First-principles data

Crystal, Case, Functional, Remark, "Integral adsorption energy per O atom relative to gaseous H₂O − H₂, negative if exothermic [eV]"
a layer of atomic O on the Al/Ru-terminated RuAl(110) surface, 10.5 O atoms/nm², r2SCAN+rVV10 on rescaled rev-vdW-DF2 geometries, the same calculation in rev-vdW-DF2 missed its lab check on pure metals; the slab may have a lower magnetic state, -0.79